Within DFT-r2SCAN, C5 Ta4 W1 [C2/m] (remark: doubtful: the k-mesh, or the interpolation on it, may be too coarse) is found to have a lattice parameter a of 5.444 Å and a b-axis length of 3.146 Å.